amorphous 1:3:2 indium-gallium-zinc oxide, O atom (bonded to 1 In and 2 Ga; 3.00 Å from the defect) at an O vacancy (charge 0; the missing O was bonded to 1 In, 1 Ga and 2 Zn; nearest metals Ga at 1.4 Å, Zn at 1.4 Å, In at 2.5 Å, Zn at 2.7 Å and Zn at 3.4 Å) by r2SCAN (remark: such values missed their lab check; a learned potential made the glass) -> ¹⁷O QCC (C_Q) 5.92 MHz, quadrupole asymmetry parameter η 0.39
low-density a-InGaZnO₄ (ρ = 4.75 g/cm³), O atom (bonded to 2 Ga and 1 Zn at 1.85 to 2.22 Å), pristine, quenched model 5 by LAK on r2SCAN geometries (remark: such values missed their lab check; a learned potential made the glass) -> ¹⁷O QCC (C_Q) 5.62 MHz
amorphous 5:1:6 indium-gallium-zinc oxide, O atom (bonded to 1 In and 3 Zn at 1.97 to 2.11 Å), pristine, quenched model 1 by LAK on r2SCAN geometries (remark: such values missed their lab check; a learned potential made the glass) -> ¹⁷O QCC (C_Q) 2.10 MHz
amorphous 4:2:3 indium-gallium-zinc oxide, O atom (bonded to 1 In and 3 Zn; 3.87 Å from the defect) at interstitial H (charge +1; as a hydroxyl; nearest metals Zn at 2.4 Å, Zn at 2.5 Å, Zn at 2.6 Å, In at 2.8 Å and In at 3.6 Å) by HSE06 on r2SCAN geometries (remark: such values missed their lab check; a learned potential made the glass; includes a lasting rearrangement of the glass) -> ¹⁷O QCC (C_Q) 2.99 MHz
amorphous 3:1:2 indium-gallium-zinc oxide, O atom (bonded to 2 In, 1 Ga and 1 Zn; to 2 In and 1 Ga without the defect; 3.93 Å from the defect) at interstitial H (charge +1; as a hydroxyl; nearest metals Zn at 2.3 Å, Zn at 2.5 Å, Zn at 2.5 Å, In at 2.6 Å and In at 2.7 Å) by LAK on r2SCAN geometries (remark: such values missed their lab check; a learned potential made the glass) -> ¹⁷O QCC (C_Q) 3.24 MHz
amorphous 2:1:2 indium-gallium-zinc oxide, O atom (bonded to 3 In and 1 Zn; 3.23 Å from the defect) at interstitial H (charge -1; as a hydroxyl; nearest metals In at 2.6 Å, In at 2.6 Å, Zn at 2.7 Å, Zn at 2.8 Å and Zn at 3.0 Å) by HSE06 on r2SCAN geometries (remark: such values missed their lab check; a learned potential made the glass; it may ionize in a larger cell; metals trap two of the electrons, and in HSE06 such forms are almost never as stable as charge +1; includes a lasting rearrangement of the glass) -> ¹⁷O QCC (C_Q) 3.78 MHz
amorphous In-Ga-Zn oxide (In:Ga:Zn = 10:1:1), O atom (bonded to 3 In and 1 Zn; 3.93 Å from the defect) at an O vacancy (charge +2; the missing O was bonded to 4 In; nearest metals In at 2.2 Å, In at 2.5 Å, In at 2.6 Å, In at 2.6 Å and In at 3.7 Å) by r2SCAN (remark: such values missed their lab check; a learned potential made the glass) -> ¹⁷O QCC (C_Q) 3.54 MHz, quadrupole asymmetry parameter η 0.29
amorphous 4:1:1 indium-gallium-zinc oxide, O atom (bonded to 4 In; 3.07 Å from the defect) at an O vacancy holding one H (charge -1; as H on metal; the missing O was bonded to 1 In and 2 Ga; nearest metals Zn at 1.7 Å, In at 1.8 Å, In at 2.3 Å, In at 2.4 Å and Ga at 3.5 Å) by HSE06 on r2SCAN geometries (remark: such values missed their lab check; a learned potential made the glass; metals trap two of the electrons, and in HSE06 such forms are almost never as stable as charge +1) -> ¹⁷O QCC (C_Q) -2.03 MHz